Computed values

- ScNi6P4 in P-6m2, hexagonal, neutral interstitial H atom, relative to the pure elements, supercell of 33 atoms: HSE06 (remark: doubtful: it includes the strain energy of another functional's geometry) defect formation energy 1.3 eV
- CuAlSSe in Cc, monoclinic, (010) surface, 15.3 Å thick film: HISS CBM depth below vacuum 3.4 eV
- Ba5Bi3O in Fmmm, neutral O vacancy, 36-atom cell: r2SCAN mean outward NN displacement Δr around the defect 0.270 Å, maximum displacement of a host atom from its unrelaxed position 0.357 Å
- Zr2Ni2GeSb in Fdd2, Ta substituting for Zr, 1 in 8: BEEF-vdW near-Fermi-level density of states (DOS, window half-width ≈ 0.4 eV) 0.480 states/eV per atom
- Y4As2PSb in Cmmm, orthorhombic: r2SCAN volume per atom 25 Å^3/atom
- Heusler Rh2CuSn, (110) surface, 6.5 Å thick film: r²SCAN+SOC near-Fermi-level density of states (DOS, window half-width ≈ 0.2 eV) 0.808 states/eV per atom
- Sc5Co4Sn in P4/mmm, tetragonal: N12 calculated VBM–CBM gap 0.0 eV
- Ti2GaC MAX phase in P63/mmc, hexagonal, Se on the C site, substituted fraction x = 1/8: LDA near-Fermi-level density of states (DOS, window half-width ≈ 0.4 eV) 0.438 states/eV per atom
- MnCo2Pd3Ni9 in Cm, monoclinic: r2SCAN (remark: doubtful: it includes the strain energy of another functional's geometry) enthalpy of formation 0.0 eV per atom
- Pt3Ni7 in Pmm2, orthorhombic, (110) surface, 8.4 Å thick film: HSE06 (remark: doubtful: the cells may be in different spin or electronic states, so their differences needn't come from the stated change) E_vac − EF 4.6 eV
- KHgC2N2I in Cmcm, Rb substituting for K, 1 in 6: r²SCAN+rVV10 ΔE_sub -0.1 eV
- SrAgAl6 in P4/mmm, tetragonal: HSE06 calculated VBM–CBM gap 0.0 eV
- KSmS2 in R-3m, rhombohedral, (11-20) surface, 4.1 Å thick film: r2SCAN net magnetization 1.2 μB per atom
- Mg4Zn4SeTe7 in Pmm2, orthorhombic: HSE06 compression modulus 43 GPa
- SrCa2Au in Pnma, orthorhombic, (010) surface, 14.9 Å thick film: r2SCAN E_vac − EF 2.7 eV
- Cu8LiZn5 in C2/m: PET-MAD-S 1.6 (machine-learned potential) transverse wave speed cT in a polycrystalline solid 2.525 km/s, Debye temperature ΘD from the average sound velocity 364.4 K
- orthorhombic SrSnO3 in Pnma, orthorhombic, (001) surface, 11.4 Å thick film: r²SCAN+D3(BJ) (remark: doubtful: it includes the strain energy of another functional's geometry) surface energy per unit area 1.6 J/m²
- Mg15Sc in P-6m2, hexagonal, Zn on the Mg site (site 3 of 5), substituted fraction x = 1/45: PBEsol ΔE_sub 0.0 eV
- rock-salt SrPo, (001) surface, 6.8 Å thick film: HISS+SOC calculated min. direct gap 2.143 eV
- Rb2K2HgP2 in R-3m, rhombohedral, In on the Hg site, substituted fraction x = 1/4: HSE06 calculated widest gap in the density of states around EF 0.838 eV, maximum spin magnetic moment on a single atom 0.026 μB
- HfMn4As2 in P42/mnm, tetragonal, (001) surface, 9.4 Å thick film: r2SCAN near-Fermi-level density of states (DOS, window half-width ≈ 0.2 eV) 0.633 states/eV per atom, spin polarization near EF -8.95 %, maximum spin magnetic moment on a single atom 3.417 μB
- Y2Sc2Ge2N in I4/mmm, tetragonal, (100) surface, 4.3 Å thick film: LDA (remark: doubtful: it includes the strain energy of another functional's geometry) surface energy per unit area 1.6 J/m²
- CdGa4Sb4Se in Cm, monoclinic, Bi on the Se site, substituted fraction x = 1/4: r2SCAN calculated widest gap in the density of states around EF 0.302 eV, calculated energy gap between occupied and unoccupied states 0.000 eV
- Mg2Pd5Al in Pbam, (100) surface, 8.1 Å film: vdW-DF2 near-Fermi-level density of states (DOS, window half-width ≈ 0.2 eV) 0.382 states/eV per atom
- TaPtSe3Te in Cm, sheet, 3 layers: LDA near-Fermi-level density of states (DOS, window half-width ≈ 0.2 eV) 0.563 states/eV per atom
- MnGa2O4 in C2/m, monoclinic, (010) surface, 4.5 Å thick film: r²SCAN+rVV10 (remark: not the ground state) maximum spin magnetic moment on a single atom 4.388 μB
- β-RbCO2, (010) surface, 22.6 Å thick film: sX-LDA (remark: doubtful) E_vac − EF 4.2 eV
- Sr2SbBr in I41/amd, tetragonal, (100) surface, 9.7 Å thick film: r2SCAN ionization energy 3.6 eV
- Sc2NiAs in Amm2, orthorhombic, (010) surface, 9.1 Å thick film: r²SCAN+rVV10 near-Fermi-level density of states (DOS, window half-width ≈ 0.2 eV) 0.823 states/eV per atom
- InAlSb2 in Cm, (010) surface, 11.2 Å film: r²SCAN+D3(BJ) (remark: doubtful: it includes the strain energy of another functional's geometry) surface energy per unit area 0.5 J/m²
- FeTa2O6 in C2/m, monoclinic, (010) surface, 7.5 Å thick film: r2SCAN mean nearest-neighbour (NN) spacing 1.872 Å, slab thickness d between the centres of the outermost atoms 5.989 Å, minimum distance between any two atoms 1.773 Å
- Sc3S4 in Cmmm, orthorhombic, Lu on the Sc site (site 2 of 2), substituted fraction x = 1/12: PBEsol ΔE_sub -0.1 eV